DFT results

Within r2SCAN+rVV10, monoclinic PbZr3O2 (space group C2/m) is found to have an average volume per atom of 16.8 Å^3/atom.